Simulation summary

IGZO (P2/m, no. 10), rhenium replacing gallium, Ga and Zn ordered in rows, charge +3, spin 1/2, about Cs symmetry, nucleus: Zn with 4 O at 1.91 to 2.10 Å, 3.34 Å from the atom with the most spin, mean of 2 alike by DD-PBE0 on HSE06 geometries (remark: the isotropic part lacks core polarization) → isotropic part of the zinc-67 hyperfine coupling 1.91 MHz, Zn-67 anisotropic HFCC A$_{dip}$ (A∥ = A$_{iso}$ + 2A_dip) 0.14 MHz
Ru segregated at the fcc Rh Σ5 (210)[001] symmetric tilt GB, taking the place of rhodium atoms, 1.24 solute atoms per square nanometre by r2SCAN + Landauer transport (remark: this method missed its lab check on pure metals' clean boundaries; may not be converged) → increase in resistance-area product over the clean boundary 0.026 fΩ m², area-specific resistance 0.334 fΩ m², electron reflection coefficient R (mean) 44.1 %, Landauer G/A 1.318 ×10¹⁵ S/m²
ruthenium (Fm$\bar{3}$m, no. 225), Mg substituting for Ru at an intrinsic stacking fault (ISF) on (111) by r2SCAN (VASP) (remark: not checked against measurements; the reference site may not be converged) → segregation energy at the site closest to the fault plane (negative = bound) 0.405 eV, segregation energy at the lowest-energy site near the fault (negative = bound) -0.113 eV
quartz (silica) (P3$_2$21, no. 154), zirconium–hydrogen complex (Zr$_{Si}$–H$_{i}$), charge 0, spin 1/2, about C1 symmetry, nucleus: Si with 4 O at 1.61 to 1.67 Å, 3.14 Å from the atom with the most spin by HSE06 (remark: this charge is never the stable one; the isotropic part lacks core polarization) → Fermi-contact hyperfine coupling a for silicon-29 -11.6 MHz, anisotropic ²⁹Si hyperfine constant b (A∥ = a + 2b) -4.39 MHz
gas-phase reaction MgCp(CF3) → MgCp + CF3 by a collision-limit estimate on ωB97M(2)//PBE0-D3(BJ) (remark: not checked against measurements) → log10 of an upper bound on the high-pressure rate constant in s⁻¹ at 200 °C -13.7, log10 of an upper bound on the high-pressure rate constant in s⁻¹ at 300 °C -8.2, log10 of an upper bound on the high-pressure rate constant in s⁻¹ at 400 °C -4.4
isolated neutral As–In atom pair, spin treatment: unrestricted, state: lowest found by scalar-relativistic r2SCAN → ⟨S²⟩(R = 2.2 Å) 2.01, ⟨S²⟩(R = 2.4 Å) 2.02
Hacac adsorbed on Al-terminated θ-CuAl2(001), Hacac: acetylacetone (enol) by optB88-vdW//rev-vdW-DF2 (remark: the same calculation in rev-vdW-DF2 missed its lab check) → E$_{ad}$ (negative = bound) -2.18 eV, ΔE$_f$ (vs. CH$_4$(g), H$_2$O(g), H$_2$(g)) 3.05 eV
monoclinic hafnia (P2$_1$/c, no. 14), yttrium replacing hafnium, μ$_{tot}$(q = 0) = 1 μB, μ$_{tot}$(q = -1) = 0 μB by DD-r2SCAN (remark: the same atoms are lower as another defect; the carrier changes its orbital on the way; the host also self-traps holes; from an extrapolated curve; such barriers missed their lab check, and real ones can be far lower) → classical hole trapping barrier from configuration-coordinate potential energy curves, defect charge -1 before capture 0.01 eV, Marcus barrier height for hole trapping at the defect with charge -1 0.02 eV
amorphous-phase In$_2$O$_3$, O atom (bonded to 3 In; 3.09 Å from the defect) at interstitial H (charge +1; as a hydroxyl; nearest metals In at 2.5 Å, In at 2.6 Å, In at 2.9 Å, In at 3.1 Å and In at 3.3 Å) by LAK on r2SCAN geometries (remark: such values missed their lab check; a learned potential made the glass; the structure isn't a minimum in HSE06) → NQCC C_Q for ¹⁷O -1.85 MHz
(2×1) Si(100) with one fluorine atom chemisorbed on each atom of the surface dimers, etch step F2(g) → F (on a further Si and a further Si) + F (on the site's neighbour Si), with the surface's Si-Si parted (the first reaction of F2 near the Si-Si dimer bond of (*O)2(*SiF)SiF; O inserted in two of its back bonds), 1.18 nm² slab model by RPBE//r2SCAN+rVV10 (remark: not checked against measurements) → E$_{ads}$ = E(surface + reactant) − E(surface) − E(reactant) 0.15 eV, reaction energy from separated reactants to product -5.60 eV
LaAu$_2$ intermetallic (P6/mmm, no. 191), after r2SCAN structural relaxation by LAK + Boltzmann transport with a constant relaxation time (remark: the same calculation in r2SCAN missed its lab check on Hall coefficients for a constant mean free path; the lattice has imaginary phonons at 295 K in one or more functionals) → ordinary R$_H$ at 295 K (H ∥ a, low-field limit, negative if electron-like) 0.231 ×10⁻¹⁰ m³/C, low-field ordinary Hall coefficient R$_H$ at 295 K for B ∥ c 1.02 ×10⁻¹⁰ m³/C, ordinary R$_H$ at 295 K (low-field limit, directional average, negative if electron-like) 0.493 ×10⁻¹⁰ m³/C
gas-phase dissociation MeOCH2CH2OMe → CH3OCHCH2OCH3 + H, parent molecule: 1,2-dimethoxyethane by B2GP-PLYP-D3(BJ)//ωB97X-D3(BJ) (remark: not checked against measurements) → bond dissociation energy at 0 K 3.91 eV
an isolated pair of neutral Cu and Ta atoms, lowest electronic state found, relative to the separate atoms by scalar-relativistic MP2 (remark: not checked against measurements) → interatomic potential at 0.8 Å 405.9 eV, interatomic potential at 0.9 Å 236.3 eV
Si–N bond rupture upon H$_3$PO$_4$ attack on the silicon nitride model compound SiF$_3$-NHSiH$_3$ in aqueous media, 3 additional explicit water molecules, 1 M etchant, associative mechanism by ωB97M-V/C-PCM//B3LYP-D4 (remark: this method missed its lab check) → Gibbs free energy of the reactant complex relative to the separated reactants at 25 °C 26.6 kJ/mol, Gibbs free energy of the first transition state (Si-O bond formation) relative to the separated reactants at 25 °C 34.5 kJ/mol, relative Gibbs energy of intermediate 1 (adduct, 25 °C, separated reactants = 0) 20.2 kJ/mol, Gibbs free energy of the second transition state (H transfer) relative to the separated reactants at 25 °C 28.4 kJ/mol, free energy of intermediate 2 (an adduct) with respect to the isolated reactants at 25 °C -13.4 kJ/mol, G$_{rel}$ of the 3rd TS (Si-O bond-forming step, T = 25 °C, zero at separated reactants) 6.4 kJ/mol
amorphous Al2O3 with 7.2 OH per nm², trimethylgallium adsorbed on a full inhibitor layer of aniline (bound by aniline + OH* → C6H6N* + H2O; 4.5 per nm²), 1.11 nm² cell, gas at 10 Pa by transition-state theory on HSE06-D3(BJ)//r2SCAN+rVV10 (remark: not checked against measurements; one patch of a glass that a learned potential made; the slab has a lower form; with estimated vibrations) → log10 θ$_{eq}$ of the intact molecule at 250 °C, neglecting reactions -8.6
bare AlN(10-10), surface Al atom (bonded to 3 N, and to C of the adsorbate; 0.1 Å above the adsorbate-free surface's top heavy atom) beside intact adsorbed GaMe3, coverage 1.08 per nm² by HSE06 ΔSCF on r2SCAN+rVV10 geometries (remark: its lab check passed, but had no case like this; partly dissociated, with a bond stretched by over 18%; at best metastable, as a reacted form is lower) → aluminum 2p3/2 core-electron binding energy shift (ΔCEBE) from the same level in the substrate 0.05 eV
hydroxylated anatase TiO2(001), with 4.7 terminal OH per nm², Hf atom (in C8H25HfN4; bonded to 4 N, and to 2 O of the surface) of reacted Hf(NMe2)4 (turned into C8H25HfN4 (with H from the slab, on O and Ti)), coverage 0.78 per nm² by r2SCAN on r2SCAN+rVV10 geometries (remark: the real surface's full reconstruction is left out; other products may be lower) → net Bader charge of the hafnium atom in the ground state 2.44 e, Q$_{Bader}$ of Hf (final state, incl. core-hole charge) 2.45 e, change in adsorbate Bader electron population from the ground state to the core-hole state (overestimates electron transfer) 0.30
clean (110) surface of molybdenum, reaction MoO2Cl2 → MoO2Cl* + Cl* at a full inhibitor layer of pivalic acid (bound by tBuCOOH → C5H9O* + O* + ½ H2; 2.6 per nm²), slab cell with a surface area of 1.54 nm² by optB88-vdW//r2SCAN+rVV10 (remark: not checked against measurements; the top may be a constrained point on the way into the layer) → E$_{TS}$ relative to the separated reactants -0.07 eV
beta-Ga2O3 (C2/m), Y on Ga's site, on the 4i site with 6 O neighbours at a mean 2.00 Å by r2SCAN with HSE06 band edges → single stable charge state of the dopant 0.00 e
CH$_2$CC* dissociation to CH$_2$* and C2* on the silicon-terminated (021) surface of C49-phase TiSi$_2$ (a < c < b setting) by r2SCAN+rVV10//rev-vdW-DF2 (remark: the same calculation in rev-vdW-DF2 missed its lab check) → E$_{TS}$ − E$_{IS}$, with the adsorbed reactant as initial state 1.27 eV
RuO$_2$* ⟶ RuO* + O* dissociation on the mixed Ru/Si-terminated (110) facet of RuSi (CsCl type) by optB88-vdW//rev-vdW-DF2 (remark: the same calculation in rev-vdW-DF2 missed its lab check; the barrier may be too low, as DFT didn't follow the whole path; the barrier may be far too high, as the path may not begin at the reactant's lowest pose) → transition-state energy relative to the gas-phase reactant -3.55 eV
[Mn(OH)$_4$]²⁻ dissolved in water, tetrahedral, sextet by ωB97M-V/SMD//B3LYP-D4 with no outer waters → Wiberg index W_Mn–OH 0.28
clean (111) surface of platinum, reaction HfCl4 → HfCl3* + Cl* at a full inhibitor layer of (dimethylamino)trimethylsilane (bound by SiMe3(NMe2) → SiC5H14N* + ½ H2; 1.8 per nm²), slab cell with a surface area of 1.67 nm² by optB88-vdW//r2SCAN+rVV10 (remark: not checked against measurements; the inhibitors move aside, over an unknown barrier; the top may be a constrained point on the way into the layer) → E$_{TS}$ relative to the separated reactants -0.30 eV, increase in TS energy caused by the inhibitor, relative to the uninhibited surface, each at its best site 0.93 eV
vitreous Zr$_2$Al$_2$O$_7$, reaction Al-O + NH3 → Al-NH2 + H-O of one molecule with one Al-O bond, at one 1.79 Å bond selected for low product energy, attacked Al coordinated by 4 O, leaving O by 2 Al and 1 Zr, its other bonds at 112° and 135° to the breaking bond by rev-vdW-DF2 on r2SCAN+rVV10 geometries (remark: the same calculation in r2SCAN+rVV10 missed its lab check on reaction energies; a learned potential made the glass; other bonds change too; the search is unsure in glasses with a metal; the attacked bond doesn't fully break) → energy of the product minus that of the free molecule plus the empty glass 0.40 eV